Calculated properties

- amorphous InGaZnO₄ (a-InGaZnO₄), In atom (bonded to 5 O; 2.61 Å from the defect) at interstitial H (charge +1; as a hydroxyl; nearest metals Zn at 2.2 Å, Ga at 2.3 Å, In at 2.4 Å, In at 2.6 Å and Zn at 2.7 Å): r²SCAN (remark: such values missed their lab check, which had only other elements; a learned potential made the glass) quadrupole coupling C_Q of ¹¹⁵In 171 MHz, field-gradient asymmetry η 0.57